| compound | space group | case | theory | remark | result |
|---|---|---|---|---|---|
| Al1 Ni1 Ru2 | No. 225 | - | revTPSS | - | DOS within ~0.2 eV of EF 1.129 states/eV per atom; average Fermi velocity 2.729 10⁵ m/s |
| Cu1 F6 Si1 | No. 148 | - | OFR2 | - | DOS within ~0.2 eV of EF 0.668 states/eV per atom; electron spin polarization in an energy window around EF -100 %; largest atomic spin magnetic moment 0.793 μB |
| Al3 Se2 Te2 | No. 12 | at the lattice parameters of Sc3Te2Se2 | r2SCAN | - | DOS within ~0.2 eV of EF 0.234 states/eV per atom; arithmetic mean of the Voigt and Reuss shear moduli 19.31 GPa; VRH-averaged elastic modulus E 47.74 GPa; Poisson's ratio (Voigt–Reuss–Hill average) 0.236; isotropic aggregate VP 3.484 km s⁻¹; vt (polycrystal) 2.048 km s⁻¹ |
| Nb1 S1 Se5 Sn2 | No. 156 | pressurized to 1.5 GPa | rev-vdW-DF2 | - | DOS within ~0.2 eV of EF 0.282 states/eV per atom |
| Fe1 Mn4 Pd4 Pt1 | No. 99 | - | HSE06 | not the ground state | DOS within ~0.2 eV of EF 0.289 states/eV per atom; electron spin polarization in an energy window around EF -19.14 %; largest atomic spin magnetic moment 4.481 μB |
| TiNiCu2 | P21/m | +1% biaxial strain in the (001) plane, other dimensions held | SG4 | - | DOS within ~0.2 eV of EF 0.690 states/eV per atom |
| Co1 Ru1 | No. 51 | - | BEEF-vdW | - | DOS within ~0.2 eV of EF 1.271 states/eV per atom; average Fermi velocity 2.947 10⁵ m/s; electron spin polarization in an energy window around EF 12.60 %; largest atomic spin magnetic moment 0.890 μB |
| Se4 Y3 | No. 166 | - | SOGGA | - | DOS within ~0.2 eV of EF 0.273 states/eV per atom |